formula & symmetry & functional & bandwidth of hyperbolic dispersion [eV] & average interband ε₂ between 800 and 2500 nm \\
\hline
LaYPt₂Ga₂ & P-3m1 & r2SCAN & 0.00 & 34 \\
Ca2Pt3ZnAl4 & P-4m2 & r2SCAN & 0.00 & 44 \\
La₂Mg₄RhPt & Amm2 & r2SCAN & 0.00 & 33 \\
Ca3Ga4Ge4 & Immm & r2SCAN & 0.00 & 43 \\
CaAuIn₃ & I4mm & r2SCAN & 0.00 & 23 \\
Sr₂AgSn₅ & I4mm & r2SCAN & 0.00 & 46 \\
NbRhIn & P6₃/mmc & r2SCAN & 0.00 & 35 \\
AgZn3Ga12 & C2/m & r2SCAN & 0.00 & 84 \\